DFT results

orthorhombic Nd2S3, at a temperature of 300 K by r2SCAN meta-GGA → lattice contribution to the thermal conductivity parallel to a 2.4 W/m-K, κph ∥ b 3.8 W/m-K, c-axis lattice thermal conductivity 1.8 W/m-K [experimental value: thermal conductivity 2.26 W/(m K) (α, 300 K, approximate)]